With r²SCAN+D4, we obtain for AgLaTe2 [R-3m] a heat of formation of -1.12 eV per atom.
Calculations on ordered In0.8Ga0.2As0.6Sb0.4 [Cm] with SevenNet-l3i5+D3(BJ) (machine-learned potential) yield a θ_D^el of 192.6 K.
Calculations on PdAuAgIn [Pmmm] (with the lattice vectors of PdAuCuIn) with LDA yield a DOS within ~0.2 eV of E_F of 0.387 states/eV per atom and an average v_F of 7.533 10⁵ m/s.
Calculations on Ga2AlB2N5 [R3m] with r²SCAN yield a heat of formation of -0.74 eV per atom.
With r²SCAN, we obtain for Cs2PbGeBr6 [R-3] (P = 3 GPa) an average volume per atom of 33.9 Å³/atom.
Calculations on Y2RuTe [R-3m] with r²SCAN yield a lowest Γ-point phonon frequency excluding acoustic modes (imaginary reported as negative) of 88.12 cm⁻¹.
Calculations on Ba2Cd2As2O [I4/mmm] (with the lattice vectors of Ba2Mg2As2O) with PBEsol yield a ⟨d_NN⟩ of 2.564 Å and a mean distance between the cadmium site and the 2 closest atoms of 2.201 Å.
With r²SCAN, we obtain for FeGaSi [F-43m] (remark: doubtful: a missing or small moment may come from starting with too little spin, or none; without LO-TO splitting) a highest optical phonon frequency at Γ of 287 cm⁻¹.